C6H8N2O4 (P21/c, #14) | r2SCAN+SOC | r2SCAN gap with the coupling 2.08 eV
β-HfB2O5 | r2SCAN+SOC | r2SCAN gap with the coupling 5.00 eV
strontium fluorapatite (P63/m, #176) | r2SCAN+SOC | r2SCAN gap with the coupling 6.06 eV
Ba5As2OSe (Cmc21, #36) | r2SCAN+SOC | r2SCAN gap with the coupling 0.80 eV